With PBEsol, we obtain for WPt2Co (Cmcm) a density of 18.97 g/cm³, a mean distance to the nearest neighbour of 2.630 Å, a lattice constant a of 5.335 Å, a lattice constant b of 9.471 Å, a lattice constant c of 4.385 Å and a mean distance from W to its 12 nearest neighbours of 2.687 Å.